We ran PBEsol+SOC + Boltzmann transport on pristine (110) surface of CsCl-type IrAl (minimal surface repeat unit) (remark: the same calculation in r2SCAN missed its lab check on pure metals) and found that its non-specularity 1 − p of electron scattering (0 if specular) is 0.193, its dρ/d(1/t) per surface in the thick-film limit, averaged over transport directions is 8.38 μΩ cm nm, its (ρ − ρ_bulk)·d per surface of a thick film, current parallel to [001] is 1.27 μΩ cm nm, its (ρ − ρ_bulk)·d per surface of a thick film, current parallel to [1-10] is 15.77 μΩ cm nm, its surface diffuseness 1 − p of the unrelaxed structure (0 = fully specular) is 0.207 and its excess resistivity × film thickness per surface, thick-film limit, assuming completely diffuse surface scattering is 43.39 μΩ cm nm.
When Si on Ga's site next to interstitial O in InGaZnO4 (space group P2/m) (Ga and Zn ordered in rows, charge +1, on the O site with 1 Ga at 1.94 Å and 3 In at 2.21 to 2.23 Å) is calculated with r2SCAN meta-GGA (remark: such values missed their lab check), the initial-state ΔBE(O 1s) vs. defect-free crystal (single atom at r = 0.9 Å from defect center) is 2.02 eV, the initial-state ΔBE(O 1s) vs. defect-free crystal (single atom at r = 1.8 Å from defect center) is 0.71 eV, the initial-state ΔBE(O 1s) vs. defect-free crystal (single atom at r = 1.9 Å from defect center) is 1.56 eV, the initial-state O 1s core-level binding-energy shift relative to the perfect crystal, averaged over 2 atoms 2.0 Å from the defect center is 0.63 eV, the initial-state ΔBE(O 1s) vs. defect-free crystal (single atom at r = 2.7 Å from defect center) is 0.92 eV and the initial-state O 1s core-level binding-energy shift relative to the perfect crystal, averaged over 2 atoms 3.4 Å from the defect center is 0.26 eV.
When interstitial N in β-Si3N4 (space group P63/m) (charge +1, C1 symmetry, local vibrational mode: the highest of 2, mainly a stretch of N-N) is calculated with r2SCAN meta-GGA (remark: the structure may be metastable in r2SCAN), the KE(defect N)/KE(mode) is 0.50, the normalised kinetic energy distribution (KED) weight in the mode for a neighbouring N atom 1.25 Å away from the defect's N is 0.50 and the angle between the c axis and the displacement of the defect N atom is 77 degrees.
We ran LAK on r2SCAN geometries on a Zn atom (bonded to 4 O; 2.87 Å from the defect) at an O vacancy holding two H (charge 0; as two H on metals; the missing O was bonded to 3 In and 1 Zn; nearest metals In at 2.1 Å, In at 2.1 Å, In at 2.1 Å, In at 3.3 Å and In at 3.8 Å) in amorphous multicomponent oxide with In, Ga and Zn cations in a mole ratio of 4:1:1 (remark: such values missed their lab check; a learned potential made the glass; includes a lasting rearrangement of the glass) and found that its ⁶⁷Zn NQCC (C_Q) is -24.1 MHz.
We ran HSE06 on r2SCAN geometries on an extra Al atom in amorphous La2O3 (Fermi level at mid-gap) (remark: not checked against measurements; a learned potential made the glass) and found that its ground-state charge state is 3 e.
We ran transition-state theory on rev-vdW-DF2//r2SCAN+rVV10 on the reaction SiH3Cl(g) → SiH2Cl* + H* (dissociative adsorption) at the two atoms of one dimer (bare Si and bare Si) on clean Si(001)-2×1 (2.36 nm² cell) (remark: r2SCAN+rVV10 missed its lab check on barriers) and found that its log10 of the reaction rate per free site in s⁻¹ from the gas at 1 Torr and 400 °C is 3.1, its log10 of the reaction rate per free site in s⁻¹ from the gas at 1 Torr and 600 °C is 2.8, its log10 of the reaction rate per free site in s⁻¹ from the gas at 1 Torr and 800 °C is 2.7, its log10 of the reaction rate per free site in s⁻¹ from the gas at 1 Torr and 1000 °C is 2.6, its log₁₀ of the first-order rate constant for reaction from the adsorbed state, in s⁻¹, at 400 °C is 11.1 and its log₁₀ of the first-order rate constant for reaction from the adsorbed state, in s⁻¹, at 600 °C is 11.3.
We ran PBE0-D3(BJ)//ωB97X-D3(BJ) on the gas-phase dissociative electron attachment e⁻ + Ta(NtBu)(NH2)2 → Ta(NtBu)(NH2) + NH2⁻ (remark: not checked against measurements) and found that its 0 K thermochemical threshold energy is 3.97 eV.
When the sublimation 1/2 Cu2(iPr-guan)2(s) → CuC9H20N3(g) (molecular solid, space group C2221, 2 formula units in the primitive cell) is calculated with rev-vdW-DF2 (remark: this method missed its lab check on differences between like compounds), the ΔZPE of sublimation is -6.5 kJ mol⁻¹.
When the aqueous cleavage of the Si-F bond of Si(SiH3)3-F (a cluster model of silicon after a halogen's etch) by OH⁻ (1 further explicit water, etchant at 1 mol/L, associative path) is calculated with PBE0-D3(BJ)/SMD//B3LYP-D4 (remark: this method missed its lab check; the change with temperature is unreliable; rough, as its top isn't a saddle; with so few waters the separated reactants lie too high, so the etchant seems too reactive), the log10 of the Eyring rate constant per bond (s⁻¹) at 80 °C and 1 M etchant is 6.8.
When F in an interstitial position (F_{i}) in WN (space group No. 221) (energetically most favorable site, F dislodges N and takes its place, 4 W and 1 N around F, host N moved off regular sites, for HF decomposing to dissolved F and free H2) is calculated with r2SCAN meta-GGA (remark: not checked against measurements; the lowest interstitial has a host atom off its site, which may take a high barrier to reach; in the undisturbed crystal it would dissolve less, bind to vacancies much more strongly and perhaps move faster), the E_sol (no ZPE) is 1.62 eV and the heat of solution with zero-point correction is 1.57 eV.
When O vacancy decorated with 2 Cl atoms near the amorphous Al2O3/amorphous InGaZnO4 interface (d_int = 0.2 Å (in a-InGaZnO4, from interface #1)) is calculated with HSE06 hybrid DFT (remark: one site in one model), the net spin magnetic moment in charge state +2 is 0.00 μ_B.
When an ordered monolayer of the thiol C4H10S (R-SH → RS* + ½ H2, R = butyl) on clean Cu(100) (5.26 × 10¹⁴ molecules/cm², 2 per cell) is calculated with optB88-vdW on rev-vdW-DF2 geometries (remark: not checked against measurements; noisy by about 0.05 eV), the bare-substrate work function is 4.83 eV.
When Al bearing 2 N(CH3)2 ligands, adsorbed on the mixed Al–Rh-terminated (110) facet of RhAl is calculated with RPBE//rev-vdW-DF2 (remark: the same calculation in rev-vdW-DF2 missed its lab check), the formation energy w.r.t. Al(s) + CH4(g) + NH3(g) + H2(g) is 3.12 eV.
When H substituting for Si in an off-center position in NiSi (space group No. 62) is calculated with RPBE + defect scattering theory (remark: not checked against measurements), the isotropic average of the dilute-limit defect resistivity per at.% is 10.1 μΩ cm per at.%.
When a Zn atom (neighbours O at 1.92, 1.97, 2.05 and 2.08 Å; nearest metal Zn at 2.87 Å; 4.37 Å from the defect) at an O vacancy (charge +1; the missing O was bonded to 4 Zn; nearest metals Zn at 2.0 Å, Zn at 2.0 Å, Zn at 2.1 Å, Zn at 2.2 Å and Zn at 2.8 Å) in gallium zinc oxide (amorphous, 1 Ga per 5 Zn) is calculated with r2SCAN meta-GGA (remark: a learned potential made the glass; it may ionize in a larger cell; this form is never the stable one in HSE06), the s contribution to the local spin moment in the PAW sphere is 0.006 electrons, the l = 1 projected spin population in the atom's PAW augmentation sphere is 0.002 electrons and the local d spin magnetization in the PAW sphere is 0.000 electrons.
We ran rev-vdW-DF2 on SiH3 adsorbed on Si-terminated CoSi2(111) and found that its minimum bond length from adsorbed-species silicon to surface cobalt is 2.38 Å, its shortest silicon-silicon bond from adsorbate to surface is 2.90 Å and its silicon–hydrogen bond length in the adsorbate is 1.50 Å.
We ran rev-vdW-DF2 on interstitial B at the coincidence interface of NiAl(110) with two sheets of graphene (one solute atom per 1.04 nm², matched at 9:20 surface cells, rotated by 30°, graphene strained by 0.8% and -1.2%) (remark: not checked against measurements; an idealized interface, with no sites tried inside the graphene) and found that its lowest segregation energy relative to an interstitial site in bulk NiAl (negative = favored) is -2.04 eV.
When a Zn atom (neighbours O at 1.94, 2.01, 2.02 and 2.07 Å; H at 1.72 Å; nearest metal Zn at 2.99 Å; 1.72 Å from the defect) at interstitial H (charge 0; as H on metal; nearest metals Zn at 1.7 Å, Zn at 2.4 Å, In at 2.8 Å, In at 3.1 Å and Zn at 3.2 Å) in indium zinc oxide (amorphous, 2 In per 1 Zn) is calculated with HSE06 on r2SCAN geometries (remark: a learned potential made the glass; the structure isn't a minimum in HSE06; this form is never the stable one in HSE06), the s contribution to the local spin moment in the PAW sphere is -0.004 electrons, the l = 1 projected spin population in the atom's PAW augmentation sphere is 0.006 electrons and the local d spin magnetization in the PAW sphere is 0.064 electrons.
When Al_4 cluster on the clean m-HfO2(-111) surface (lowest-energy structure found, unreacted with the surface) is calculated with rev-vdW-DF2 (remark: the same calculation in r2SCAN+rVV10 missed its lab check), the E/atom above the bulk metal is 0.76 eV, the per-atom atomisation energy of the adsorbed cluster into gas-phase atoms, leaving the clean slab is 2.59 eV and the energy to split into supported clusters of 2 and 2 atoms is 1.44 eV.
We ran LAK on r2SCAN geometries on an In atom (neighbours O at 2.04, 2.04, 2.05 and 2.06 Å; H at 2.10 Å; nearest metal Zn at 3.10 Å; 2.1 Å from the defect) at interstitial H (charge 0; as H on metal; nearest metals Zn at 1.7 Å, In at 2.1 Å, In at 3.0 Å, In at 3.1 Å and In at 3.2 Å) in indium zinc oxide (amorphous, 5 In per 1 Zn) (remark: a learned potential made the glass; the structure isn't a minimum in HSE06; the isotropic part lacks core polarization; this form is never the stable one in HSE06) and found that its ¹¹⁵In isotropic hyperfine coupling constant is -188 MHz, its weakest principal hyperfine coupling to the indium-115 nucleus is -174 MHz, its ¹¹⁵In A-tensor principal value (middle by absolute value) is -193 MHz and its largest-magnitude eigenvalue of the In-115 hyperfine matrix is -197 MHz.
We ran rev-vdW-DF2 on the decomposition of adsorbed SiH3Cl to adsorbed SiH2Cl and adsorbed H on silicon-terminated C54 TiSi2(111) with 17.6 preadsorbed titanium atoms per square nanometer (slab area 1.36 × 10⁻¹⁴ cm² per cell) (remark: this method missed its lab check on clean surfaces' barriers; the program warned about an electronic state; the path may rise further; only an estimate, as no saddle converged; a reactant or product has no intact minimum; further bonds break past the saddle) and found that its transition-state energy relative to the gas-phase reactant is -0.53 eV.
When cleavage of the MoF–S bond in gas-phase MoSF is calculated with r2SCAN-D4//ωB97X-D3(BJ) (remark: not checked against measurements), the 0 K bond dissociation energy is 4.67 eV.
When Al4Pt4Ba3 (space group No. 63) (r2SCAN-relaxed structure, b < a < c) is calculated with LAK, the G/A (ballistic) across (001) is 0.283 ×10¹⁵ S/m², the G/A (ballistic) across (100) is 0.269 ×10¹⁵ S/m², the G/A (ballistic) across (010) is 0.218 ×10¹⁵ S/m², the G/A (ballistic) across (110) is 0.248 ×10¹⁵ S/m², the G/A (ballistic) across (101) is 0.283 ×10¹⁵ S/m² and the G/A (ballistic) across (011) is 0.254 ×10¹⁵ S/m².
When the aqueous cleavage of the Si-N bond of Si(OH)3-NHSiH3 (a cluster model of silicon nitride) by HO2⁻ (keeping its O-O bond) (microsolvated by 3 extra waters, 1 mol/L etchant, associative route) is calculated with ωB97M-V/SMD//B3LYP-D4 (remark: this method missed its lab check), the electronic energy of the adduct (third intermediate) referenced to the infinitely separated reactants is -48.9 kJ mol⁻¹, the E_el(TS4, Si–N cleavage) − E_el(separated reactants) is -44.3 kJ mol⁻¹ and the electronic energy ΔE of the product complex referenced to the free reactants is -84.5 kJ mol⁻¹.